Q: What does HSE06 on r2SCAN geometries give for an O atom (bonded to 1 In and 2 Ga at 1.88 to 2.24 Å) in low-density a-InGaZnO4 model with ρ = 5.53 g·cm⁻³ (non-defective cell, melt-quench realization 8) (remark: such values missed their lab check; a learned potential made the glass)?
A: The nuclear quadrupole coupling constant C_Q of ¹⁷O is 3.31 MHz.

Q: What does r2SCAN meta-GGA give for a Ga atom (with a share of the trapped electrons; neighbours O at 1.87, 1.87 and 1.97 Å; nearest metal Ga at 2.45 Å; 1.27 Å from the defect) at an O vacancy (charge 0; the missing O was bonded to 3 Ga; nearest metals Ga at 1.3 Å, Ga at 1.7 Å, Ga at 3.0 Å, Ga at 3.2 Å and Ga at 3.3 Å) in Ga2O3 (amorphous) (remark: a learned potential made the glass; includes a lasting rearrangement of the glass)?
A: The change in s-orbital occupation in the atomic sphere relative to the same atom in the defect-free structure is 0.13.

Task: estimate the ωB97M-V//ωB97X-D3(BJ) result for gaseous W(CO)(NH3) (name: ammine(carbonyl)tungsten).
Answer: E(cation, optimized) − E(cation, neutral geometry) -0.09 eV

Task: estimate the a collision-limit estimate on CCSD(T)//PBE0-D3(BJ) result for the gas-phase reaction AlEt3(NMe3) → AlEt3 + NMe3 (remark: not checked against measurements).
Answer: upper bound on log10(k∞/s⁻¹) at 200 °C 6.2, upper bound on log10(k∞/s⁻¹) at 300 °C 8.4 and upper bound on log10(k∞/s⁻¹) at 400 °C 10.0

Q: What does r2SCAN on PBEsol geometries give for interstitial N atom at a basal edge dislocation with b = 1/3⟨11-20⟩ in hexagonal ruthenium metal in P6_3/mmc (b = 1/3⟨11-20⟩, ξ ∥ ⟨1-100⟩, gliding on (0001), periodic images of the defect 9.3 Å apart along the line) (remark: this method missed its lab check in other metals)?
A: The binding energy to the dislocation (positive = attractive) is 2.01 eV.

Task: estimate the HSE06 hybrid DFT result for O on N's site next to O on N's site in wurtzite AlN in P63mc (in its lowest form at each charge) (remark: the pair may not be bound; not checked against measurements).
Answer: (+2/0) charge transition level above the VBM at -1.5% hydrostatic volume change 4.326 eV, (+2/0) charge transition level above the VBM at +1.5% hydrostatic volume change 4.205 eV, (+2/0) charge transition level above the VBM at -2% biaxial strain in the (001) plane 4.538 eV, (+2/0) charge transition level above the VBM at +2% biaxial strain in the (001) plane 3.950 eV, (+2/0) charge transition level above the VBM at -1% strain under uniaxial stress along [100], most favorable defect orientation 4.287 eV and (+2/0) charge transition level above the VBM at +1% strain under uniaxial stress along [100], most favorable defect orientation 4.167 eV

Task: estimate the PBEsol ΔSCF on r2SCAN+rVV10 geometries result for a C atom (bonded to 3 H and Si; C-Si 1.85 Å) of intact adsorbed SiMe3(NHSiMe3) on dried a-SiO2 slab with a free OH coverage of 1.4 nm⁻² and strained Si exposed at the surface (θ = 0.69 nm⁻²) (remark: its lab check passed, but had no case like this; one small patch, and a learned potential made the glass; the surface is metastable, as it has a lower form).
Answer: C 1s binding energy (referenced to the vacuum level of the adsorbate-free surface, calibrated to one measured line) 289.88 eV

Q: What does rev-vdW-DF2 on r2SCAN+rVV10 geometries give for one H2O molecule in Si44O66 model of amorphous SiOₓ with x = 1.5 (remark: not checked against measurements; the glass is a bond-switching model)?
A: The insertion energy at the most favorable site (from the gas phase, negative when bound, median across 5 cells) is -0.57 eV.

Task: estimate the HISS result for an O vacancy near the interface between monoclinic HfO2(001) and amorphous SiO2, HfO2 on top (4.6 Å into the amorphous SiO2 from interface 2, at a site bonded to 2 Si, Fermi level at the VBM of monoclinic HfO2, against O2 molecules) (remark: one site in one model; not converged with the cell's size; not checked against measurements).
Answer: defect formation energy in charge state +2 1.20 eV

Q: What does LAK on r2SCAN geometries give for an In atom (neighbours O at 2.02, 2.05 and 2.07 Å; nearest metal Zn at 3.10 Å; 1.91 Å from the defect) with the most spin in its sphere at an O vacancy (charge +1; the missing O was bonded to 1 In and 2 Zn; nearest metals Zn at 1.8 Å, In at 1.9 Å, Zn at 1.9 Å, Zn at 2.9 Å and In at 3.0 Å) in amorphous phase of In-Ga-Zn-O with 1:1:4 cation stoichiometry (remark: a learned potential made the glass; this form is never the stable one in HSE06)?
A: The s-channel spin population in the atom's projector augmented-wave sphere is 0.040 electrons, the on-site p spin magnetisation within the PAW radius is 0.065 electrons and the d component of the site-projected spin magnetisation (PAW sphere) is 0.008 electrons.

Q: What does r2SCAN+rVV10 give for C2H6 adsorbed on Ir(111), with a quarter layer of O in fcc hollows (2×2) (coverage 0.98 per nm², intact) (remark: not checked against measurements)?
A: The adsorption energy E_ads (negative = exothermic) is -0.47 eV.

Q: What does r2SCAN with HSE06 band edges give for a lithium interstitial defect (Li_i) in anosovite-type tantalum(V) nitride (at Δμ(Li) = -1.85 eV vs. the element) (remark: a lower state may be missing; not checked against measurements)?
A: The E_form at the VBM (q = +1) is -1.33 eV and the defect formation energy at mid-gap is -0.20 eV.